Calculated properties

AgZn2GaSe4 (Pm, no. 6) was studied in PET-OMat-S (machine-learned potential), where its energy of formation equals -0.54 eV per atom. Cs2BaSrTe2F2 (P4mm, no. 99) (at 1.5 GPa) was studied in GW (G0W0 from HSE06), where its calculated smallest direct gap equals 2.690 eV. YSiGe (P63/mmc, no. 194) was studied in AM05 (remark: doubtful: it includes the strain energy of another functional's geometry), where its energy of formation equals -0.56 eV per atom. Na2SiS3 (Cmc21, no. 36) was studied in HSE06, where its energy of formation equals -1.09 eV per atom. Within PBEsol, NbMoB2 (Amm2, no. 38) is found to have a density of states within about 0.2 eV of the Fermi level of 0.385 states/eV per atom and a mean Fermi velocity of 5.568 10⁵ m/s. Within SCAN+rVV10, Be3Cd3SeTe5 (P3m1, no. 156) is found to have an energy of formation of -0.41 eV per atom. Al2PAs (R3m, no. 160) was studied in PBEsol (remark: doubtful: it relaxed to a cell whose proportions differ from the given one's by over 8%), where its lowest optical phonon at the zone centre (negative if imaginary) equals 85.15 cm⁻¹, its mean electronic relative permittivity equals 8.898, its long-wavelength refractive index (mean over directions) equals 2.983 and its birefringence (extraordinary less ordinary index) equals 0.001. Hf3Br2Cl4 (P3m1, no. 156) (-1.5% biaxial strain in the (0001) plane) was studied in r2SCAN+D3(BJ), where its calculated band gap equals 0.67 eV.